DFT results

crystal  symmetry  system  functional  remark  principal component of the ⁵⁷Fe hyperfine tensor (smallest in absolute value) [MHz]  ⁵⁷Fe principal HFCC (middle of the three by magnitude) [MHz]  largest-magnitude principal value of the ⁵⁷Fe hyperfine tensor [MHz]  core spin-polarisation part of the isotropic HFCC a_iso of ⁵⁷Fe [MHz]
wurtzite gallium nitride  P63mc, #186  iron–arsenic defect pair (FeGa–AsN), charge 0, spin 5/2, about C3v symmetry, nucleus: Fe with 3 N at 1.95 Å and 1 As at 2.30 Å, part of the defect and with the most spin  HSE  transition-metal guests' couplings missed their lab check; the orbital term is left out, and may be large  -12.5  -12.5  -14.3  -26.1